Calculated properties

## cubic Ta-W-Nb compound TaWNb2 (F-43m)
r²SCAN results
lowest zone-center optical phonon frequency (negative if imaginary): 160.7 cm-1
λ_e-ph: 0.731
average distance an electron travels between collisions at 300 K: 5.131 nm

## HfRuTi2N4 (P4mm)
SevenNet-0 (machine-learned potential) results
remark: doubtful: it relaxed to a cell whose proportions differ from the given one's by over 8%
lowest zone-center optical phonon frequency (negative if imaginary): 45.08 cm-1

## TiNbSi (P3m1)
PET-MAD-S 1.6 (machine-learned potential) results
lowest zone-center optical phonon frequency (negative if imaginary): 189.3 cm-1

## Ti2Cd (I4/mmm)
r²SCAN results
lowest zone-center optical phonon frequency (negative if imaginary): 104.1 cm-1